tetragonal GaAlNa2S4 (I-4) was studied in DFT (PBEsol), where its static dielectric constant κ equals 8.